Computed values

AgHg2AlS4 (I-42m, tetragonal); r²SCAN; TDDFT absorption depth at 30.4 nm: 25.4 nm; TDDFT absorption depth at 58.4 nm: 16.0 nm; reflectance at a wavelength of 30.4 nm from time-dependent density functional theory: 0.34 %; reflectance at a wavelength of 58.4 nm from time-dependent density functional theory: 4.8 %
LiEuSn (Pnma, orthorhombic); r²SCAN; fully quasi-harmonic mean linear thermal expansivity at room temperature computed with r2SCAN: 21.3 10⁻⁶/K; degree of cancellation of the positive thermal expansivity contribution by negative-γ phonon modes at room temperature (r2SCAN meta-GGA): 0.00 %; Eα² at room temperature (Young's modulus E, mean linear CTE α from r2SCAN): 21.2 J/(m³ K²)
Ti2ZnB2 (P-6m2, hexagonal); Meep, on r²SCAN; wire-grid extinction ratio (ER) at λ = 365 nm: 30.8 dB; optical transmission through the wire-grid polarizer (WGP) at 365 nm: 65 %
ordered Sc2Mg0.5Zn2.5 (P4/mmm, tetragonal); r²SCAN; ρ: 4.83 g cm⁻³; decomposition energy ΔE_d (compound minus competing phases): 31 meV atom⁻¹; cohesive energy: 2.86 eV per atom; electronic DOS g(E_F): 0.65 per eV per atom
CoMn2O4 (I41/amd); Boltzmann equation in r²SCAN+U; κ_C/(κ_P + κ_C) at room temperature (r2SCAN+U phonon BTE): 2.48 %; r2SCAN+U BTE mode-averaged phonon linewidth normalized by frequency at room temperature: 1.28 %
ordered Bi2Te1.5S1.5 (R3m, rhombohedral), (0001) surface plane; r²SCAN+rVV10; γ_surf: 0.16 J m⁻²
Sc2MoO6 (P321, trigonal); an optimally tuned hybrid (PBE-based); SR exact-exchange weight from optimal tuning: 19.8 %; WF spread Ω for the orbital used to tune the hybrid: 1.20 Å²
stannite Cu2CdGeTe4; HSE; calculated electronic band gap: 0.75 eV
Ba2In2Se5 (Pbca); r²SCAN+rVV10; ρ: 5.40 g cm⁻³; decomposition energy ΔE_d (compound minus competing phases): -13 meV atom⁻¹; cohesive energy: 4.10 eV per atom
Fe3Ge (Fm-3m, cubic); r²SCAN+DMFT at 600 K with a fixed double counting; sensitivity of the electrical resistivity to a factor-of-ten decrease in the assumed scattering rate: 4 %; paramagnetic PF (DMFT, 600 K): 1.4 μW/(cm K²); paramagnetic DMFT electronic thermal conductivity at 600 K: 8.9 W m⁻¹ K⁻¹
Li3Au13 (Im-3m, cubic); r²SCAN; ω_log (r2SCAN): 8.0 meV; r2SCAN-calculated λ × mean-squared phonon energy: 45 meV²
Hf2InN (P63/mmc, hexagonal); the Boltzmann equation for a metal (r²SCAN, scaled by Ziman's formula, with PBEsol's spin-orbit correction); resistivity due to phonon scattering at 77 K, calculated with Ziman's formula: 4.10 micro-ohm cm